Calculated properties

Within PBEsol+SOC, Ag1 P1 Pt5 (#123) is found to have a root mean square Fermi speed of 0.37 ×10⁶ m/s, a coupling weighted logarithmic mean phonon energy of 11 meV, a coupling weighted root mean square phonon energy of 15 meV, a lambda times mean square phonon energy of 110 meV², a phonon energy below which half of lambda lies of 11 meV and a highest phonon energy of 42 meV.